Computed values

| Crystal | Functional | Remark | W-Cl separation at the saddle point for the dissociating bond [angstrom] | Magnitude of the TS imaginary frequency with the slab atoms held fixed [cm^-1] | Q_ads^TS (Bader, net) [e] | ZPE correction to the forward barrier [eV] |
|---|---|---|---|---|---|---|
| elementary step WCl4* + * → WCl3* + Cl* on W(110) | rev-vdW-DF2 | further bonds break past the saddle | 2.79 | 79 | -1.52 | -0.01 |
| WCl_ads → W_ads + Cl_ads on tetragonal-phase WSi2(112), Si-terminated | rev-vdW-DF2 | - | 3.04 | 100 | -0.52 | -0.01 |